DFT results

[r2SCAN] tetragonal RuPtNiAl₃ in P4mm, #99, (110)-oriented surface, 6.4 Å thin film: average nearest-neighbour interatomic distance = 2.505 Å, z_max − z_min of the slab's atomic positions = 4.445 Å, minimum distance between any two atoms = 2.379 Å
[PET-OMAD-S (machine-learned potential)] tetragonal AgCu₅Zn₄ in P4/mmm, #123, (110)-oriented surface, 4.2 Å thin film (remark: doubtful: the cells may differ in a second way, such as a distortion that only some of them made, so their differences needn't come from the stated change): surface energy γ = 1.26 J m⁻²
[PBEsol] trigonal P₂WO₈ in P-3m1, #164, atomically thin sheet, 2 ML: electron affinity χ = 8.08 eV
[r2SCAN] tetragonal WO₃ in P4/nmm, #129, Li replacing W, 1 of 8 replaced (remark: doubtful: two programs disagree under PBEsol): highest spin magnetic moment among all atomic sites = 1.366 μB
[r2SCAN] LiNbO3-type ZnSnO3 in R3c, Au substituting for Sn, 1 in 8: substitution energy E_sub = 6.85 eV
[PBEsol+DMFT] β-MgMoO₄, P replacing Mg (site 1 of 2), with 25% phosphorus: max. long-lived d moment (PM state) = 0.849 μB, largest instantaneous d-electron local moment = 1.659 μB
[r2SCAN] triclinic Ge₁₃SiC₂ in P1, #1, Sb replacing Ge (site 2 of 13), 1 of 26 replaced: a = 3.866 Å, b-axis length = 6.621 Å, c-axis lattice parameter = 13.01 Å, average of the 2 shortest interatomic distances from the doping site = 2.402 Å, per-atom volume change ΔV/V0 = 1.927 %
[r2SCAN] rhombohedral KNa₂ScI₆ in R3, #146, neutral Na vacancy defect (site 1 of 2), supercell size: 30 atoms, reference: pure elements: ΔEf = 3.72 eV
[HSE06] triclinic MgV₄O₁₀ in P-1, #2: a = 4.967 Å, b-axis length = 5.290 Å, c-axis lattice parameter = 7.745 Å
[r2SCAN+D3(BJ)] orthorhombic La₅AuSn₂ in Pbam, #55, Sb replacing Sn, with 12.5% antimony: N(E) within ~0.4 eV of EF = 0.914 states/eV per atom
[PBEsol] tetragonal Ta₆VRu in I4/mmm, #139, Sn replacing vanadium, 1 of 4 replaced: N(E) within ~0.4 eV of EF = 0.870 states/eV per atom
[vdW-DF-cx] monoclinic CoS₂Cl₂ in C2/m, #12: calculated largest eigenvalue gap in the neighborhood of the Fermi level = 0.419 eV, calculated E_gap (HOMO-LUMO) = 0.419 eV
[r2SCAN+SOC] orthorhombic Au₅Ag in Amm2, #38: N(E) within ~0.4 eV of EF = 0.308 states/eV per atom
[MGGAC] cubic PtPdCu₂ in Fm-3m, #225, (110)-oriented surface, 6.3 Å thin film (remark: doubtful): N(E) within ~0.2 eV of EF = 1.158 states/eV per atom
[SG4] BaSc2Pt2 in I4/mmm, neutral Sc-on-Pt antisite, 25-atom cell, from the pure elements (remark: doubtful: it includes the strain energy of another functional's geometry): ΔEf = 3.36 eV
[SevenNet-0+D3(BJ) (machine-learned potential)] trigonal Rb₆Te₅Se in P31m, #157 (remark: doubtful: it relaxed to a cell whose proportions differ from the given one's by over 8%): K0 = 17 GPa
[PBEsol] tetragonal Mg₅SSe₄ in I-4, #82: volume per atom = 25.4 Å^3/atom
[PBEsol] tetragonal MnNbO₄ in I-4m2, #119, (100)-oriented surface, 5.8 Å thin film: net magnetic moment μ = 0.67 μB per atom
[HSE06] V₂AlC, thin film exposing the (11-20) face, ~7 Å thick, indexed on the ordered crystal's axes, outermost Al replaced by In: WF = 3.67 eV
[r2SCAN+D3(BJ)] 4Hb-TaSe2 in P63/mmc, Sn substituting for Se (site 2 of 2), 1 in 24: substitution energy E_sub = 2.72 eV
[HSE06] PbCdOCl2 in P21/c, (010) surface, 12.1 Å film: calculated minimum direct energy gap = 4.564 eV
[r2SCAN] tetragonal Zr₈Ga₂BC in P422, #89: R at 589 nm = 52.35 %, refractive index n (λ = 589 nm) = 2.557, optical extinction coefficient at a wavelength of 589 nm = 2.969, refractive index n (λ = 193 nm) = 1.994, optical extinction coefficient at a wavelength of 193 nm = 2.420
[PBEsol] tetragonal Cs₃KNa₄Se₂Te₂ in I4mm, #107: electron effective mass = 0.23 m_0
[HSE03] trigonal Pt₆NbAl₈ in P-31m, #162, two solute atoms far from each other (remark: doubtful: it includes the strain energy of another functional's geometry): pair interaction energy E_int (negative values indicate attraction) = -0.035 eV
[optPBE-vdW] cubic Mo₃Ni in Pm-3n, #223, Pd replacing Ni, 1 of 8 replaced (remark: doubtful: it includes the strain energy of another functional's geometry): substitution energy E_sub = 0.21 eV
[MS1] rhombohedral Mg₂Zn₃S₃Te₂ in R3m, #160: calculated minimum direct energy gap = 0.998 eV
[TM] Ta2Te3, S substituting for Te (site 1 of 3) in a sheet, 1 in 18: N(E) within ~0.4 eV of EF = 0.357 states/eV per atom
[PBEsol] L12 TiRh₃, (111)-oriented surface, 13.2 Å thin film: calculated band gap Eg = 0.00 eV; vs lab value: bulk TiRh3 (Pm-3m): band gap = 0 eV (a metal, no gap)
[PBEsol+D3] MgCdZn2S4 in I-42m, Al substituting for Zn, 1 in 8 (remark: doubtful: it includes the strain energy of another functional's geometry): substitution energy E_sub = 0.63 eV
[HSE06] Y2NiPd7P4 in C2, middle pair (remark: doubtful: it includes the strain energy of another functional's geometry): pair interaction energy E_int (negative values indicate attraction) = 0.094 eV
[SOGGA] TiRuFeGe in F-43m, neutral Ti vacancy, 32-atom cell: total magnetization of the cell = 1.974 μB, highest spin magnetic moment among all atomic sites = 0.583 μB
[r2SCAN] MoNi5 in P-62m: a = 4.363 Å, c-axis lattice parameter = 4.067 Å